## Mo (Im-3m, cubic), Ru_Mo-N_i pair, 108-site supercell, 1.93 Å apart, sharing no host neighbours, N beside 5 Mo
r2SCAN results
remark: not checked against measurements; the interaction reaches far, so further shells and periodic images may matter
binding energy (positive for attraction): 0.241 eV

## Ru (P6<sub>3</sub>/mmc, hexagonal), W_Ru-N_i pair, 96-site supercell, 4.56 Å apart, sharing 1 host neighbour, N beside 6 Ru
PBEsol on rescaled r²SCAN geometries results
remark: not checked against measurements; may not be converged with the k-mesh
binding energy (positive for attraction): 0.007 eV